| formula | space group | system | theory | remark | result |
|---|---|---|---|---|---|
| InGa₂B₂P₅ | I4̄m2, tetragonal | - | PET-MAD-S 1.6 (machine-learned potential) | - | mean atomic volume 17.4 Å³/atom |
| ZrWN2 | P-3m1 | - | PET-OMat-S (machine-learned potential) | - | bulk modulus 290 GPa |
| TiSn₃Se₈ | C2/m, monoclinic | (100) biaxial strain, ε = +2% | r2SCAN+D3(BJ) | - | d_max from Sn to its first coordination shell 2.759 Å; relative change in the (100) interplanar spacing -2.332 % |
| Cd₃Hg₂S₂Te₃ | Cm, monoclinic | (001) biaxial strain, ε = -1.5% | DFT (LDA) | - | mean atomic volume 28.9 Å³/atom |
| Cs₃ZnBr₅ | I4/mcm, tetragonal | - | DFT (LDA) | - | calculated energy gap 3.68 eV |
| Ge₄S₂SeTe | Cm, monoclinic | +1.5% strain applied along the [001] axis | RPBE | doubtful: it relaxed to a cell whose proportions differ from the given one's by over 8% | calculated smallest direct gap 0.769 eV |
| InGaBiBr | P6₃mc, hexagonal | lattice fixed to that of InGaBiCl | vdW-DF-cx | - | calculated smallest direct gap 0.176 eV |
| NiSi3P4 | I-42m | at 2 GPa | DFT-r2SCAN | without LO-TO splitting | highest Γ-point phonon frequency 518 1/cm |